## zinc-blende GaAs (#216), As–vacancy complex (As_Ga–V_Ga), charge 0, spin 1/2, about C1 symmetry, nucleus: As with 3 Ga at 2.43 to 2.46 Å, with the most spin
DD-PBE0 on HSE06 geometries results
remark: probably depends on the cell's size; the isotropic part lacks core polarization
⁷⁵As isotropic hyperfine coupling constant a_iso: 288 MHz
⁷⁵As anisotropic hyperfine constant b (A∥ = a + 2b): 127 MHz